{"formula": "SnSSe", "sg": "Pccm", "xc": "r2SCANh", "remark": "doubtful: it includes the strain energy of another functional's geometry", "energy per atom referenced to the Ima2-ordered phase with 71% unlike pairs [meV per atom]": 1.090}